Q: What does DFT-r2SCAN give for an O atom (bonded to 1 In, 1 Ga and 2 Zn; 2.60 Å from the defect) at interstitial H (charge +1; as a hydroxyl; nearest metals Zn at 2.5 Å, Ga at 2.5 Å, In at 2.6 Å, Zn at 2.6 Å and In at 2.9 Å) in a-InGaZnO4 (remark: not checked against measurements; a learned potential made the glass; includes a lasting rearrangement of the glass; without the cell's charged background, about 0.2 eV higher per unit of positive charge; with the core hole its sign may differ)?
A: The ΔEB(O 1s, initial state) with respect to the pristine-film O average is 0.61 eV and the O 1s binding energy shift without final-state effects, relative to the same atom in the absence of the defect is 0.01 eV.